{"formula": "the transition state of the gas-phase ligand exchange SiF4 + SiH(CH3)3 → SiHF3 + SiF(CH3)3", "case": "singlet path", "xc": "ωB97X-D3(BJ)", "breaking silicon–fluorine bond distance [Å]": 1.79, "Mayer bond index of the breaking Si···F bond": 0.68, "breaking silicon–hydrogen bond distance [Å]": 1.78, "Mayer bond index of the breaking Si···H bond": 0.37, "distance between the Si and H atoms of the bond being made [Å]": 1.56, "Si–H Mayer bond order (forming bond)": 0.59}
{"formula": "the second transition state in the aqueous cleavage of the Si-F bond of Si(OH)3-F by acid hydrolysis with H3O⁺", "case": "2 further explicit waters, etchant at 1 mol/L, associative path; at this point: Si-F breaks and 2 H transfers", "xc": "B3LYP-D4/C-PCM", "Si–F distance to the leaving group [Å]": 2.219, "magnitude of the imaginary wavenumber [cm^-1]": 213}
{"formula": "pre-reaction complex of the gas-phase ligand exchange RhF6 + SiCl4 → RhClF5 + SiCl3F", "case": "spin-3/2 state", "xc": "ωB97X-D3(BJ)", "r(Si–F) for the bond made in the reaction [Å]": 1.78, "MBO of the Si–F bond that forms in the reaction": 0.65}
{"formula": "post-reactive complex for GaF3 + SiCl4 → GaClF2 + SiCl3F (ligand exchange, gas phase)", "case": "S = 0", "xc": "ωB97X-D3(BJ)", "r(Si–F) for the bond made in the reaction [Å]": 1.63, "MBO of the Si–F bond that forms in the reaction": 0.96}
{"formula": "the first intermediate in the aqueous cleavage of the Si-F bond of Si(OH)3-F by water", "case": "6 further explicit waters, in pure water, associative path; at this point: adduct", "xc": "B3LYP-D4/C-PCM", "Si–F distance to the leaving group [Å]": 1.713}
{"formula": "transition state of the gas-phase ligand metathesis of SiF4 with BBr3 yielding SiBrF3 and BBr2F", "case": "on the singlet surface", "xc": "ωB97X-D3(BJ)", "breaking silicon–fluorine bond distance [Å]": 1.80, "Mayer bond index of the breaking Si···F bond": 0.65, "breaking boron–bromine bond distance [Å]": 2.07, "Mayer bond index of the breaking B···Br bond": 0.89, "distance between the Si and Br atoms of the bond being made [Å]": 2.48, "Si–Br Mayer bond order (forming bond)": 0.69}